DFT results

- LaIrAs<sub>2</sub> (lanthanum iridium arsenide) (R-3m), As<sub>Ir</sub><sup>0</sup>, 32-atom simulation cell, with respect to the elemental phases: PET-MAD-S 1.6 (machine-learned potential) ΔE<sub>f</sub> 2.19 eV
- SrIr<sub>2</sub>Si<sub>2</sub> (strontium iridium silicide) (I4/mmm), Vac<sub>Si</sub><sup>0</sup>, 45-atom simulation cell, with respect to the elemental phases: LDA (remark: doubtful: it includes the strain energy of another functional's geometry) ΔE<sub>f</sub> 3.70 eV
- intermetallic YTi<sub>2</sub>Rh<sub>2</sub> (I4/mmm), Ti<sub>Rh</sub><sup>0</sup>, 25-atom simulation cell, with respect to the elemental phases: r²SCAN+SOC ΔE<sub>f</sub> 2.79 eV
- TiVN (titanium vanadium nitride) (P3m1), Va<sub>Ti</sub><sup>0</sup>, 27-atom simulation cell, with respect to the elemental phases: r2SCAN ΔE<sub>f</sub> 4.11 eV
- Fr2SiCl6 (Fm-3m), neutral Fr vacancy, 36-atom cell, from the pure elements: r2SCAN ΔE<sub>f</sub> 5.93 eV
- HfCoAl2 (P4/mmm), neutral Co vacancy, 32-atom cell, from the pure elements: r²SCAN+rVV10 (remark: doubtful: it includes the strain energy of another functional's geometry) ΔE<sub>f</sub> 1.16 eV
- intermetallic Hf<sub>3</sub>AuCu<sub>2</sub>Zn<sub>3</sub> (P31m), Vac<sub>Zn</sub><sup>0</sup>, 27-atom simulation cell, with respect to the elemental phases: PBEsol ΔE<sub>f</sub> 2.12 eV
- intermetallic Mg<sub>3</sub>ZrCu<sub>4</sub> (R-3m), Zr<sub>Mg</sub><sup>0</sup> (14-fold site), 32-atom simulation cell, with respect to the elemental phases: r2SCAN ΔE<sub>f</sub> 0.12 eV
- V2MoB6 (P6/mmm), neutral Mo vacancy, 54-atom cell, from the pure elements: r²SCAN-L (remark: doubtful: it includes the strain energy of another functional's geometry) ΔE<sub>f</sub> -0.01 eV
- ZrPd14Sn (P4/mmm), neutral O interstitial, 32-atom cell, from the pure elements: HSE06 (remark: doubtful: it includes the strain energy of another functional's geometry) ΔE<sub>f</sub> 0.23 eV
- Pt<sub>3</sub>Nb<sub>2</sub>S<sub>8</sub>Se<sub>2</sub> (P-3m1), Vac<sub>Se</sub><sup>0</sup>, 45-atom simulation cell, with respect to the elemental phases: rMS-RPBEl (remark: doubtful: it includes the strain energy of another functional's geometry) ΔE<sub>f</sub> 1.03 eV
- Ga<sub>2</sub>InP<sub>2</sub>Sb (Cm), Vac<sub>P</sub><sup>0</sup> (next to 2 Ga and 2 In), 36-atom simulation cell, with respect to the elemental phases: HSE06 (remark: doubtful: it includes the strain energy of another functional's geometry) ΔE<sub>f</sub> 3.19 eV
- TaW<sub>2</sub>N<sub>3</sub> (tantalum tungsten nitride) (P3m1), Vac<sub>W</sub><sup>0</sup> (site 1 of 4), 48-atom simulation cell, with respect to the elemental phases: r2SCAN ΔE<sub>f</sub> -0.01 eV
- Ge11Si (P31m), neutral Li interstitial, 72-atom cell, Ge-rich: MS0 (remark: doubtful: it includes the strain energy of another functional's geometry) ΔE<sub>f</sub> 0.28 eV
- TlK<sub>2</sub>SbCl<sub>6</sub> (R3), Vac<sub>Cl</sub><sup>0</sup> (site 1 of 2), 30-atom simulation cell, with respect to the elemental phases: r²SCAN+D3(BJ)-ATM ΔE<sub>f</sub> 2.90 eV
- Pb<sub>2</sub>FeTaO<sub>6</sub> (lead iron tantalate) (Amm2), Vac<sub>Pb</sub><sup>0</sup>, 30-atom simulation cell, with respect to the elemental phases: vdW-DF (remark: not the ground state; doubtful: it includes the strain energy of another functional's geometry) ΔE<sub>f</sub> 1.91 eV
- TiHf<sub>3</sub>Se<sub>4</sub>Te<sub>4</sub> (P3m1), Vac<sub>Te</sub><sup>0</sup> (site 1 of 4), 36-atom simulation cell, with respect to the elemental phases: rVV10 ΔE<sub>f</sub> 1.61 eV
- SnAg<sub>2</sub>GeTe<sub>4</sub> (Fmm2), Vac<sub>Sn</sub><sup>0</sup>, 32-atom simulation cell, with respect to the elemental phases: PBEsol (remark: doubtful) ΔE<sub>f</sub> 0.81 eV
- MnPt<sub>5</sub>P (manganese platinum phosphide) (P4/mmm), P<sub>i</sub><sup>0</sup>, 28-atom simulation cell, with respect to the elemental phases: vdW-DF2 (remark: doubtful: it includes the strain energy of another functional's geometry) ΔE<sub>f</sub> 4.33 eV
- MgCdZn<sub>4</sub>S<sub>6</sub> (magnesium cadmium zinc sulfide) (P3m1), Vac<sub>S</sub><sup>0</sup> (site 1 of 6), 36-atom simulation cell, with respect to the elemental phases: HSE06 ΔE<sub>f</sub> 3.99 eV
- HfVS2Se2, neutral V vacancy in a sheet, 36-atom cell, from the pure elements: r2SCAN (remark: doubtful: it includes the strain energy of another functional's geometry) ΔE<sub>f</sub> 5.03 eV
- La2MnPt3As4 (P-4m2), neutral La vacancy, 30-atom cell, from the pure elements: PBEsol (remark: not the ground state) ΔE<sub>f</sub> 3.94 eV
- Zn<sub>4</sub>Mg<sub>2</sub>S<sub>5</sub>Se (Cm), Zn<sub>Mg</sub><sup>0</sup> (site 2 of 2), 36-atom simulation cell, with respect to the elemental phases: PBEsol ΔE<sub>f</sub> 1.20 eV
- Cd<sub>2</sub>HgZnTe<sub>4</sub> (cadmium mercury zinc telluride) (Pm), Hg<sub>Te</sub><sup>0</sup> (next to 1 Cd, 1 Hg and 2 Zn), 32-atom simulation cell, with respect to the elemental phases: HSE06 (remark: doubtful: it includes the strain energy of another functional's geometry) ΔE<sub>f</sub> 2.42 eV